Computed values

Within DFT (r2SCAN), BaGeAs2O8 (space group C2/m, No. 12) (remark: without LO-TO splitting) is found to have a highest Γ-point phonon frequency of 934 cm⁻¹.
L12 Ni3Ge (space group Pm-3m, No. 221) (-1.5% biaxial strain in the (111) plane) was studied in CHGNet 0.3.0 (machine-learned potential) (remark: without LO-TO splitting), where its highest Γ-point phonon frequency equals 210 cm⁻¹.
ordered ZnSn0.5Ge0.5P2 (space group I-4, No. 82) (+3.6% shear strain between [100] and [001]) was studied in r2SCAN+D3(BJ) (remark: without LO-TO splitting), where its highest Γ-point phonon frequency equals 382 cm⁻¹.
BaWSe4 (space group I41/a, No. 88) was studied in DFT (r2SCAN) (remark: without LO-TO splitting), where its highest Γ-point phonon frequency equals 320 cm⁻¹.